Calculated properties

Formula & Space group & Functional & Result \\
\hline
CoIn & P6/mmm & r2SCAN meta-GGA & maximum local magnetic moment 1.72 μ_B; J_s 0.52 T; absolute DOS spin polarization at E_F 54 %; FM stabilisation energy against the most favourable competing order 8 meV per magnetic atom \\
orthorhombic FeSbO3 & Pnma & r2SCAN+U & mass density 6.36 g cm⁻³ \\
tetragonal Cs2IF & P4/nmm & HSE06 hybrid DFT & calculated electronic band gap 5.07 eV \\
tetragonal Ni5LaSr9O20 & I4 & r2SCAN+U & net magnetic moment μ 0.03 μB per atom \\
monoclinic LiAsSe2 & Cc & r2SCAN meta-GGA & K_0 22 GPa \\
hexagonal Fe2ThB2 & P6222 & PBEsol+DMFT at 600 K with a fixed double counting, paramagnetic & DMFT bandgap E_g in the PM phase 0.0 eV; effective mass enhancement from dynamical mean-field theory 1.30; DMFT electronic specific heat coefficient per formula unit 8.0 mJ/(mol K²); largest equal-time local moment ⟨m_z²⟩^(1/2) from dynamical mean-field theory (DMFT) 1.72 μ_B; largest long-lived local moment along one axis in paramagnetic DMFT 0.22 μ_B \\
hexagonal BiSc2Te & P63/mmc & r2SCAN meta-GGA & formation enthalpy -1.10 eV atom⁻¹ \\
orthorhombic CaGeO4 & P212121 & r2SCAN meta-GGA & calculated electronic band gap 1.10 eV \\